With PBEsol, we obtain for Al2 N5 Sc3 in I4/mmm, No. 139 a ρ of 4.225 g/cm³, a ⟨d_NN⟩ of 2.042 Å, a cell parameter a of 3.091 Å, a cell length c of 21.29 Å and an average distance from the Al site to its 6 nearest neighbors of 2.120 Å.